Computed values

According to DFT-r2SCAN, PdCrGeO6 [P42nm] has a magnetic moment of 0.00 μB/atom.

According to r2SCAN+U+rVV10, Ca2PbCoCl8 [P2/m] has a magnetic moment of 0.00 μB/atom.